Computed values

Within transition-state theory on PBEsol with r2SCAN+rVV10's prefactor, a lone iridium adatom at a B step on Ir(111) whose edge has tin in every second site (remark: the same calculation in r2SCAN+rVV10 missed its lab check on barriers; the adatom is metastable, as it's lower once it enters or rearranges the surface; the added element's arrangement is assumed; the prefactor is assumed, and may be tenfold off) is found to have an exchange rate per path for step descent at 25 °C of 360000 s⁻¹, an exchange rate per path for step descent at 100 °C of 8.4e+06 s⁻¹, an exchange rate per path for step descent at 250 °C of 3e+08 s⁻¹ and an exchange rate per path for step descent at 400 °C of 2.2e+09 s⁻¹.

Within transition-state theory on r2SCAN+rVV10, a single Ti atom adsorbed at a close-packed step of Ag(100) (remark: this method missed its lab check on barriers; the adatom is metastable, as it's lower once it enters or rearranges the surface; the prefactor is assumed, and may be tenfold off) is found to have an exchange rate per path for step descent at 25 °C of 1.4e+07 s⁻¹, an exchange rate per path for step descent at 100 °C of 1.8e+08 s⁻¹, an exchange rate per path for step descent at 250 °C of 3.2e+09 s⁻¹ and an exchange rate per path for step descent at 400 °C of 1.6e+10 s⁻¹.

Within transition-state theory on PBEsol with r2SCAN+rVV10's prefactor, a single Au adatom at an A step (with a square microfacet) of Mg(0001) (remark: the same calculation in r2SCAN+rVV10 missed its lab check on barriers; the adatom is metastable, as it's lower once it enters or rearranges the surface; the prefactor is assumed, and may be tenfold off; only a scale, as the barrier is under 3 kT) is found to have an exchange rate per path for step descent at 25 °C of 7.9e+11 s⁻¹, an exchange rate per path for step descent at 100 °C of 8e+11 s⁻¹, an exchange rate per path for step descent at 250 °C of 8.2e+11 s⁻¹ and an exchange rate per path for step descent at 400 °C of 8.2e+11 s⁻¹.

a single Hf adatom at a triangular-microfacet step edge (B step) on the (111) face of Rh was studied in transition-state theory on RPBE with PBEsol's prefactor (remark: the same calculation in r2SCAN+rVV10 missed its lab check on barriers; the prefactor is assumed, and may be tenfold off), where its exchange rate per path for step descent at 25 °C equals 1.1e+08 s⁻¹, its exchange rate per path for step descent at 100 °C equals 7.9e+08 s⁻¹, its exchange rate per path for step descent at 250 °C equals 7.2e+09 s⁻¹ and its exchange rate per path for step descent at 400 °C equals 2.5e+10 s⁻¹.